Within v2-sregTM, cubic Ba$_3$InO (#221) is found to have a density of states within about 0.2 eV of the Fermi energy of 0.950 states/eV per atom.

cubic AlZn$_3$ (#221) (lattice parameters set to AlPd$_3$ values) was studied in DFT-HSE06, where its density of states within about 0.2 eV of the Fermi energy equals 0.233 states/eV per atom and its Fermi-surface average of v$_F$ equals 15.57 10⁵ m/s.

Within BLYP, trigonal TaW$_4$Ru (#164) is found to have a density of states within about 0.2 eV of the Fermi energy of 0.886 states/eV per atom.

hexagonal FeGa$_2$Si (#194) (-3.6% biaxial strain parallel to (0001)) was studied in WC, where its density of states within about 0.2 eV of the Fermi energy equals 0.441 states/eV per atom, its energy difference ΔE with respect to the unstrained lattice equals 42.65 meV/atom and its mean biaxial stress (tension positive) equals -15.16 GPa.

InBNAs (R3m) (+4.5% shear strain between [1-100] and [0001]) was studied in DFT-PBEsol, where its density of states within about 0.2 eV of the Fermi energy equals 0.043 states/eV per atom, its energy difference ΔE with respect to the unstrained lattice equals 4.009 meV/atom and its τ$_{shear}$ equals 1.905 GPa.

tetragonal Pt$_2$Si (#139) (uniaxial strain ε = -1% along [001]) was studied in r2SCAN+SOC, where its density of states within about 0.2 eV of the Fermi energy equals 0.273 states/eV per atom, its Fermi-surface average of v$_F$ equals 9.085 10⁵ m/s, its energy difference ΔE with respect to the unstrained lattice equals 1.017 meV/atom and its uniaxial stress σ (positive in tension) equals -1.709 GPa.

Within HISS, monoclinic MoAs$_2$ (#12) (+1.6% biaxial strain parallel to (001)) is found to have a density of states within about 0.2 eV of the Fermi energy of 0.179 states/eV per atom, an energy difference ΔE with respect to the unstrained lattice of 8.928 meV/atom and a mean biaxial stress (tension positive) of 5.367 GPa.

CrB-type NbB ((001) biaxial strain, ε$_∥$ = +1.6%, ε$_⊥$ = 0) was studied in DFT-HSE06, where its density of states within about 0.2 eV of the Fermi energy equals 0.216 states/eV per atom, its Fermi-surface average of v$_F$ equals 6.336 10⁵ m/s, its energy difference ΔE with respect to the unstrained lattice equals 12.09 meV/atom and its mean biaxial stress (tension positive) equals 10.24 GPa.